low-density amorphous InGaZnO₄ (5.24 g/cm³), O vacancy (charge +1; the missing O was bonded to 1 Ga and 2 Zn; nearest metals Ga at 1.8 Å, Zn at 2.0 Å, Zn at 2.2 Å, Zn at 3.0 Å and Ga at 3.6 Å); LAK on r²SCAN geometries (remark: not checked against measurements; a learned potential made the glass; this form is never the stable one in HSE06); standard deviation of the full EPR spectrum due to In, Ga and H hyperfine splittings 54.5 mT; rms EPR linewidth ΔB_rms (whole pattern, In, Ga and H hyperfine structure, top-contributing nucleus left out) 7.5 mT; spin participation ratio (as a fraction of a cell of about 170 atoms) 0.047
amorphous Ga-Zn-O with Ga:Zn = 5:1, O vacancy (charge +1; the missing O was bonded to 3 Ga; nearest metals Ga at 1.6 Å, Ga at 2.3 Å, Ga at 2.5 Å, Ga at 2.9 Å and Ga at 3.3 Å); r2SCAN meta-GGA (remark: not checked against measurements; a learned potential made the glass; it may ionize in a larger cell; this form is never the stable one in HSE06); standard deviation of the full EPR spectrum due to In, Ga and H hyperfine splittings 116.9 mT; rms EPR linewidth ΔB_rms (whole pattern, In, Ga and H hyperfine structure, top-contributing nucleus left out) 8.8 mT; spin participation ratio (as a fraction of a cell of about 170 atoms) 0.027
amorphous phase of In-Ga-Zn-O with 1:3:2 cation stoichiometry, interstitial H (charge 0; as H on metal; nearest metals In at 2.2 Å, Ga at 2.7 Å, Ga at 2.9 Å, Zn at 3.0 Å and Zn at 3.0 Å); r2SCAN meta-GGA (remark: not checked against measurements; a learned potential made the glass; this form is never the stable one in HSE06); standard deviation of the full EPR spectrum due to In, Ga and H hyperfine splittings 43.1 mT; rms EPR linewidth ΔB_rms (whole pattern, In, Ga and H hyperfine structure, top-contributing nucleus left out) 22.1 mT; spin participation ratio (as a fraction of a cell of about 170 atoms) 0.021